r2SCAN run on InGaZnO4 (amorphous, quench rate = 270 K/ps), O atom (bonded to 2 In, 1 Ga and 1 Zn; 2.66 Å from the defect) at an O vacancy holding two H (charge 0; as two H on metals; the missing O was bonded to 2 Ga and 1 Zn; nearest metals Zn at 1.8 Å, Ga at 2.0 Å, Ga at 2.2 Å, In at 3.6 Å and Zn at 3.7 Å) (remark: such values missed their lab check; a learned potential made the glass; includes a lasting rearrangement of the glass; the sign means little, as η is near 1) finished: ¹⁷O quadrupolar coupling constant C_Q = -2.21 MHz, quadrupolar asymmetry parameter η_Q = 0.98
r2SCAN+rVV10 with HSE06 band edges run on 2H-MoS2 (space group P63/mmc), Rh on Mo's site finished: highest stable charge state = 1 e
rev-vdW-DF2 run on AlI2 adsorbed on Al3Sc(111) exposing both Al and Sc atoms finished: net Bader charge of the adsorbate = -0.73 e, work-function difference between the surface with and without the adsorbate, one adsorbate per 1.16 nm² = 0.09 eV, largest harmonic frequency of the adsorbed species = 294 cm-1
ωB97M(2)//PBE0-D3(BJ) run on gas-phase reaction SeCl(NMe2) → SeCl + NMe2 (remark: not checked against measurements) finished: bond strength as the dissociation enthalpy at T = 298 K = 240.1 kJ mol⁻¹